According to PBEsol, a 2D slab of Pb$_{4}$S$_{3}$O has a hole effective mass (harmonic mean over directions) of 0.340 mₑ.
According to PBEsol, a neutral C-on-Si antisite defect (site 2 of 3) in moissanite-6H (SiC) (cell size N$_{atoms}$ = 48) has a mean outward NN displacement Δr around the defect of -0.194 Å and a greatest distance moved by any host atom of 0.220 Å.
According to HSE06@PBE, tetragonal In$_{2}$AlP$_{3}$ (I$\bar{4}$m2, No. 119) has a theoretical max. energy gap near E$_{F}$ of 2.076 eV and a theoretical E$_{LUMO}$ − E$_{HOMO}$ of 2.076 eV.
At the rVV10 level, a thin (110)-oriented layer of AlAs (thickness ~8 Å, N replacing the outermost As atoms) shows a work function φ of 4.96 eV.
At the AM05 level, substitutional N on the O site in cubic CsAlO$_{2}$ (Fd$\bar{3}$m, No. 227) (1 in every 16 substituted) shows a total spin moment m$_{s}$ of the cell of 1 Bohr magnetons and a maximum atom-resolved spin moment of 0.498 Bohr magnetons.
At the r²SCAN level, YIn3O6 (Pm) (remark: doubtful: the cell and its end members may not have kept one structure) shows an alloy formation enthalpy from the P21/m parent compounds Y$_{2}$O$_{3}$ and In$_{2}$O$_{3}$ of 0.168 meV/atom.
According to MACE-MPA-0 (machine-learned potential), substitutional Zr on the Y site in rhombohedral LaYAl$_{2}$O$_{6}$ (R32, No. 155) (1 in every 4 substituted) has an energy of substitution of 1.99 eV.
According to PBE+D3, a (11$\bar{2}$0)-oriented surface of trigonal Zn$_{3}$S$_{2}$Se (P3m1, No. 156) (5.8-Å-thick slab) has an E$_{vac}$ − E$_{CBM}$ of 3.46 eV.